{"compound": "ZB GaN with O at 6.25% of the anion sites and charge-balancing vacancies at 2.08% of the cation sites", "system": "Ga₄₇N₄₅O₃ cell at its equilibrium lattice parameters", "method": "r2SCAN+rVV10", "mean net Bader charge of Ga [e]": 1.67, "mean net Bader charge of N [e]": -1.65, "mean net Bader charge of O [e]": -1.32}
{"compound": "wurtzite GaN with Li on 16.7% of the cation sites and Nb on 16.7% of the cation sites", "system": "stress-free, one quasi-random Ga32Li8Nb8N48 cell", "method": "r2SCAN+rVV10", "mean net Bader charge of Ga [e]": 1.65, "mean net Bader charge of Li [e]": 0.88, "mean net Bader charge of Nb [e]": 2.35, "mean net Bader charge of N [e]": -1.64}